Simulation summary

RPBE//r2SCAN+rVV10 run on hydroxyl-covered (0001) face of hexagonal La2O3 with an areal density of 10.0 OH nm⁻², reaction O-H* + O-La(C5H5)2* → (O)2La(C5H5)* + CpH (later ligand exchange; following O-H* + LaCp3 → O-La(C5H5)2* + CpH; the grafted La is bonded to one O and two OH of the surface), 1.20 nm² cell (remark: r2SCAN+rVV10 missed its lab check on barriers) finished: activation energy = 0.93 eV, reverse reaction barrier relative to the adsorbed product state = 0.14 eV, effective energy barrier including the desorption step (largest climb from any state to any later state) = 0.93 eV
HSE06 on r2SCAN geometries run on amorphous form of Ga2O3, O atom (bonded to 3 Ga; 3.16 Å from the defect) at interstitial H (charge -1; as H on metal; nearest metals Ga at 1.7 Å, Ga at 1.9 Å, Ga at 2.8 Å, Ga at 3.2 Å and Ga at 3.3 Å) (remark: such values missed their lab check; a learned potential made the glass; usually not the lowest form at this charge) finished: ¹⁷O NMR quadrupolar coupling parameter C_Q = 6.75 MHz
transition-state theory with Eckart tunneling on r2SCAN-D4//ωB97X-D3(BJ) run on the gas-phase abstraction Ta((CH3)3CN)(N(CH3)2)3 + CH3 → Ta((CH3)3CN)(CH3NCH2)(N(CH3)2)2 + CH4 (remark: not checked against measurements) finished: log10 rate constant (cm3 molecule-1 s-1, 100 °C, high-P limit) = -15.0, log10 rate constant (cm3 molecule-1 s-1, 200 °C, high-P limit) = -14.6, log10 rate constant (cm3 molecule-1 s-1, 300 °C, high-P limit) = -14.3, log10 rate constant (cm3 molecule-1 s-1, 400 °C, high-P limit) = -14.1
HSE06-D3(BJ)//r2SCAN+rVV10 with a ωB97M-V cluster correction run on α-cristobalite SiO2(101) slab with 4.9 single Si–OH groups per square nanometer of surface, reaction O-Zr(C5H5)(OH)2* + H2O → O-Zr(OH)3* + CpH (co-reactant's ligand exchange; following O-H* + ZrCp(NMe2)3 → O-Zr(C5H5)(NMe2)2* + HNMe2 and then O-Zr(C5H5)(NMe2)2* + H2O → O-Zr(C5H5)(NMe2)(OH)* + HNMe2 and then O-Zr(C5H5)(NMe2)(OH)* + H2O → O-Zr(C5H5)(OH)2* + HNMe2; the grafted Zr is bonded to one O of the surface), 1.63 nm² cell (remark: not checked against measurements) finished: ΔE_ads of the pre-reaction complex (negative when bound) = -0.75 eV, overall reaction energy ΔE (isolated reactants → isolated products) = 0.35 eV, reaction energy from isolated reactants to adsorbed products (before desorption) = -0.22 eV, desorption energy of the gas-phase product = 0.57 eV